{"formula": "tetragonal SrAgSi3", "sg": "#107", "case": "ε_biax = -1.2% in the (110) plane", "xc": "PET-MAD-S 1.6 (machine-learned potential)", "remark": "without LO-TO splitting", "highest-frequency Γ mode without LO–TO splitting [cm⁻¹]": 355}